HSE06 ΔSCF on r2SCAN geometries run on a-InGaZnO4 at a low density of 5.53 g/cm³, In atom (with a share of the trapped electrons; neighbours O at 2.08, 2.09 and 2.18 Å; nearest metal Ga at 2.60 Å; 2.91 Å from the defect) at interstitial H (charge -1; as a hydroxyl; nearest metals Zn at 2.3 Å, In at 2.6 Å, Zn at 2.9 Å, In at 2.9 Å and Ga at 2.9 Å) (remark: not checked against measurements; a learned potential made the glass; metals trap two of the electrons, and in HSE06 such forms are almost never as stable as charge +1; without the cell's charged background, about 0.2 eV higher per unit of positive charge) finished: ΔE_B(In 3d) with respect to the pristine-film In average = -0.29 eV